DFT results

Q: What does GGA-PBEsol give for a neutral Au vacancy in tetragonal InZn3Au4 in P4/mmm (32 atoms per supercell)?
A: The density of states within about 0.4 eV of the Fermi level is 0.276 states/eV per atom.

Task: estimate the r²SCAN result for Ga on the Si site in orthorhombic Pt3Si in Pnma (on 1 of 8 sublattice sites).
Answer: density of states within about 0.4 eV of the Fermi level 0.305 states/eV per atom

Task: estimate the r²SCAN result for hexagonal NiPdCo2 in P-6m2.
Answer: density of states within about 0.4 eV of the Fermi level 0.991 states/eV per atom, spin polarisation near the Fermi level -69.44 % and largest spin moment on one atom 2.061 μB

Q: What does r²SCAN give for a neutral O interstitial in tetragonal Al2Au2Y in I4/mmm (25 atoms per supercell)?
A: The density of states within about 0.4 eV of the Fermi level is 0.418 states/eV per atom.

Task: estimate the DFT-LDA result for neutral Au on the Pt site in tetragonal Au4Pt in I4/m (30 atoms per supercell).
Answer: density of states within about 0.4 eV of the Fermi level 0.337 states/eV per atom

Task: estimate the HSE12s result for Ti2Al3 in P4/m.
Answer: density of states within about 0.4 eV of the Fermi level 0.431 states/eV per atom

Task: estimate the GGA-PBEsol result for a neutral Cu vacancy (5-fold site) in tetragonal NiCu3Ca2As4 in P-4m2 (30 atoms per supercell).
Answer: density of states within about 0.4 eV of the Fermi level 0.414 states/eV per atom

Q: What does r²SCAN give for Ag on the Cu site (5-fold site) in orthorhombic Cu2CaAs2 in Cmme (on 1 of 12 sublattice sites)?
A: The density of states within about 0.4 eV of the Fermi level is 0.268 states/eV per atom.

Task: estimate the r²SCAN+SOC result for a neutral Cu vacancy (next to 12 Cu) in cubic Cu7Rh in Fm-3m (32 atoms per supercell) (remark: doubtful: the k-mesh, or the interpolation on it, may be too coarse).
Answer: density of states within about 0.4 eV of the Fermi level 0.482 states/eV per atom

Task: estimate the r²SCAN+SOC result for In substituting for Ga (4-fold site) in Sr2Zn4Ga3Ge in C222 (1 in 9).
Answer: density of states within about 0.4 eV of the Fermi level 0.335 states/eV per atom

Q: What does r²SCAN+D3(BJ) give for Hf2TiSnTe5S3 in Pm?
A: The density of states within about 0.4 eV of the Fermi level is 0.273 states/eV per atom and the energy of mixing from Hf2TiSnS8 and Hf2TiSnTe8 in the P2/m structure is 36.80 meV/atom.

Q: What does HSE give for Si on the Al site in tetragonal AlPd3 in P4/mbm (on 1 of 8 sublattice sites)?
A: The density of states within about 0.4 eV of the Fermi level is 0.303 states/eV per atom.

Q: What does DFT-LDA give for fcc Ir?
A: The density of states within about 0.4 eV of the Fermi level is 0.901 states/eV per atom.

Q: What does HSE give for monoclinic Sn3InAl2Ir4 in Pm?
A: The density of states within about 0.4 eV of the Fermi level is 0.249 states/eV per atom and the energy of mixing from Ir4In3Sn3 and Ir4Al3Sn3 in the P2/m structure is -4.951 meV/atom.

Q: What does HSEsol give for a neutral Zn vacancy (next to 1 Ti and 10 Zn) in rhombohedral Zn6Ti in R-3m (28 atoms per supercell)?
A: The density of states within about 0.4 eV of the Fermi level is 0.334 states/eV per atom.

Task: estimate the vdW-DF result for Zn on the Al site (site 4 of 6) in monoclinic Al6AgNiRu2 in C2 (on 1 of 18 sublattice sites).
Answer: density of states within about 0.4 eV of the Fermi level 0.242 states/eV per atom

Q: What does r²SCAN+SOC give for a neutral Al vacancy in SrAlSi2 in P-3m1 (32-atom cell)?
A: The density of states within about 0.4 eV of the Fermi level is 0.281 states/eV per atom.

Q: What does r²SCAN+rVV10 give for cubic AuNi4Hf in F-43m?
A: The density of states within about 0.4 eV of the Fermi level is 0.664 states/eV per atom.

Task: estimate the DFT-LDA result for monoclinic Y4CSeS2 in P2/m.
Answer: density of states within about 0.4 eV of the Fermi level 0.288 states/eV per atom

Task: estimate the GGA-PBEsol result for orthorhombic Cu3Sr2S4O in Imm2.
Answer: density of states within about 0.4 eV of the Fermi level 0.515 states/eV per atom

Task: estimate the GGA-PBEsol result for monoclinic Ga2Ni4La2Ca in C2/m.
Answer: density of states within about 0.4 eV of the Fermi level 0.659 states/eV per atom

Task: estimate the r²SCAN-L result for a neutral N vacancy (site 5 of 5) in Zr5V2C2N5 in P1 (28-atom cell) (remark: doubtful: the cells may differ in a second way, such as a distortion that only some of them made, so their differences needn't come from the stated change).
Answer: density of states within about 0.4 eV of the Fermi level 0.395 states/eV per atom

Task: estimate the rVV10 result for Sb on the Se site (site 1 of 6) in triclinic Mo3NbSe6Te2 in P1 (on 1 of 12 sublattice sites) (remark: doubtful: it relaxed to a cell whose proportions differ from the given one's by over 8%).
Answer: density of states within about 0.4 eV of the Fermi level 0.523 states/eV per atom

Q: What does GGA-PBEsol give for In on the Ag site in monoclinic AgPtCo3Rh in Cm (on 1 of 6 sublattice sites)?
A: The density of states within about 0.4 eV of the Fermi level is 1.177 states/eV per atom, the spin polarisation near the Fermi level is -56.95 % and the largest spin moment on one atom is 1.884 μB.